Calculated properties

According to optB88-vdW, K₂RbH₂F (I4/mmm) (+0.75% biaxial strain in the (001) plane) has a computed smallest direct gap of 3.891 eV.

At the MACE-MPA-0 (machine-learned potential) level, MgZn5S4Se2 (P3m1) shows a bulk modulus of 61 GPa.

According to r2SCAN, HfFe5 (F-43m) has a magnetic moment of 1.95 μB/atom.

At the PBEsol level, HgCd₂Se₃ (Cmc2₁) shows a volume of 28.4 Å³/atom.

According to vdW-DF-C09, AlCaLa₂ (P4mm) has a mean Fermi velocity of 2.789 10⁵ m/s.

According to r2SCAN, AgCuGa2Te3S (Cm) has a lowest optical phonon at the zone centre (negative if imaginary) of 43.38 cm⁻¹.

According to PET-OMat-S (machine-learned potential), ordered Rb₀.₈K₀.₂H (R-3m) (-2% biaxial strain in the (0001) plane) has an energy relative to the unstrained cell of 1.765 meV/atom and a mean in-plane stress, positive in tension of -0.547 GPa.

According to PBEsol, L21 SnRu₂Ti has a bulk modulus of 229 GPa.

At the N12-SX level, Li₃As (Fm-3m) shows a computed band gap of 1.58 eV.

At the PBEsol level, Ti6HfAl (P-6m2) shows a density of states within about 0.4 eV of the Fermi level of 1.122 states/eV per atom, a shear modulus (Hill average) of 43.62 GPa, a Young's modulus (Hill average) of 116.3 GPa, a highest zone-centre vibration of the computed cell of 285.3 cm⁻¹, an energy of mixing from Ti3Al and Ti3Hf in the P63/mmc structure of 63.71 meV/atom and a Poisson's ratio (Hill average) of 0.333.

According to PET-OMat-S (machine-learned potential), Co₂TaB₄ (Immm) (remark: without LO-TO splitting) has a highest zone-center phonon of 796 cm-1.

According to optPBE-vdW, AlVB (Cmcm) has a computed band gap of 0.00 eV.

At the PBEsol level, AgBGeO4 (I-4) shows a static dielectric constant of 8.1.

Experimentally, unstrained BN (cubic, F-43m) has a band gap of 6.17 eV (single crystal, indirect, estimated from luminescence, cathodoluminescence). According to mBJ, BN (F-43m) (+0.8% biaxial strain in the (110) plane) has a computed band gap of 5.72 eV.

At the HSE06 level, Cd₂AsI (I-42d) (at 2 GPa) shows a computed band gap of 1.56 eV.

According to PBEsol, rock-salt CdS (Fm-3m) (+3% uniaxial strain along [001]) has a lowest optical phonon at the zone centre (negative if imaginary) of 67.00 cm⁻¹.

At the HSE06 level, YRu2RhB2 (Cmmm) (remark: doubtful: it includes the strain energy of another functional's geometry) shows a formation energy of -0.74 eV/atom.

According to optB88-vdW, Hf3C2N (I4/mmm) has a formation energy of -1.52 eV/atom.

At the PET-OMat-S (machine-learned potential) level, TiSi₃C₄ (Amm2) (+1% biaxial strain in the (001) plane) shows a mean lattice thermal conductivity at 300 K of 100.3 W/(m K) and a mean lattice thermal conductivity at 300 K with a single isotope of each element of 109.6 W/(m K).

According to r2SCAN0, CsKNa2Se2 (P4mm) (on the lattice of CsKNa2S2) has a computed smallest direct gap of 4.354 eV.

According to r2SCAN+D3(BJ), Bi₅InS₂Se₂Te₅ (Cm) has a mean distance from Bi to its 6 nearest neighbours of 3.039 Å and a mean distance from In to its 6 nearest neighbours of 2.901 Å.

According to LC-ωPBE, zinc-blende Si₀.₅Ge₀.₅ (+3.6% biaxial strain in the (111) plane, other dimensions held) has a computed smallest direct gap of 6.804 eV, an energy relative to the unstrained cell of 41.69 meV/atom and a mean in-plane stress, positive in tension of 8.863 GPa.

According to PET-MAD-S 1.6+D3(BJ) (machine-learned potential), SrBa₂NAs (P4/mmm) has a volume of 29.1 Å³/atom.

At the r2SCAN level, ZrAu4Zn3 (P4/mmm) shows a volume of 16.8 Å³/atom.